KNaLi$_2$Se$_2$ (P4mm), substitutional Sb impurity at the Se site (Sb$_{Se}$) (site 1 of 2), 1 in every 8 substituted / PBEsol0 / calculated widest gap near the Fermi level 1.403 eV / calculated gap between filled and empty levels 0.000 eV / net spin moment of the cell 1 μB / largest spin moment on one atom 0.336 μB
S1 Sb2 Se1 Te1, two-dimensional structure / revPBE / calculated widest gap near the Fermi level 0.745 eV / calculated gap between filled and empty levels 0.745 eV
CdZn$_5$O$_6$ (P3m1) / DFT (PBE) / calculated widest gap near the Fermi level 0.215 eV / calculated gap between filled and empty levels 0.215 eV
TiSiC$_2$ (P3m1), substitutional Al impurity at the Si site (Al$_{Si}$) (site 1 of 2), 1 in every 8 substituted / DFT (PBE) (remark: doubtful: the moment doesn't fit the electron count, so bands are partly filled on this k-mesh) / calculated widest gap near the Fermi level 0.825 eV / calculated gap between filled and empty levels 0.000 eV
Rb3KH2F2 (I4/mmm) / DFT (PBEsol) / calculated widest gap near the Fermi level 3.276 eV / calculated gap between filled and empty levels 3.276 eV
YSc$_2$N$_3$ (Pmmm), substitutional Se impurity at the N site (Se$_{N}$) (site 2 of 4), 1 in every 12 substituted / r2SCAN+rVV10 / calculated widest gap near the Fermi level 0.317 eV / calculated gap between filled and empty levels 0.000 eV
Ge$_3$Si$_3$N$_8$ (R-3m), neutral antisite Ge on the Si sublattice (Ge$_{Si}$), 28 atoms per supercell / HSE06@PBE / calculated widest gap near the Fermi level 3.744 eV / calculated gap between filled and empty levels 3.744 eV
Cd₃SSeTe (#156), neutral vacancy on the Se sublattice (V_Se), (0001) biaxial strain ε = -1.5% (indexed on the ordered crystal's axes), 24 atoms per cell / r2SCAN+D4 / calculated widest gap near the Fermi level 0.698 eV / calculated gap between filled and empty levels 0.698 eV